First-principles data

| formula | case | functional | remark | lower bound on the base-10 logarithm of the uptake rate on Cu(111) relative to SiOCH at 250 °C | lower bound on the base-10 logarithm of the uptake rate on Cu(111) relative to SiOCH at 400 °C | lower bound on the base-10 logarithm of the uptake rate on Cu(111) relative to SiOCH at 550 °C | upper end of the range of log10(rate on Cu(111) / rate on SiOCH) for uptake at 250 °C | upper end of the range of log10(rate on Cu(111) / rate on SiOCH) for uptake at 400 °C | upper end of the range of log10(rate on Cu(111) / rate on SiOCH) for uptake at 550 °C |
|---|---|---|---|---|---|---|---|---|---|
| bare Cu(111) vs. methylated amorphous SiO2 standing in for SiOCH, σ(Si-CH3) = 2.8 nm⁻², σ(OH) = 1.4 nm⁻² | initial uptake of TaCl5 after the inhibitor (dimethylamino)trimethylsilane (100 Pa; a full layer wherever it stays), precursor gas at 10 Pa | transition-state theory on optB88-vdW//r2SCAN+rVV10 (no better than guessing on published processes) | r2SCAN+rVV10 missed its lab check on sticking probabilities; first steps on ideal surfaces, not a film's selectivity; one patch of a glass that a learned potential made; the limits are for a further step that takes 1 s or no time; the slab may have a lower form; this approach missed its lab check on selectivity | 10.1 | 5.2 | 2.0 | 14.9 | 12.5 | 10.8 |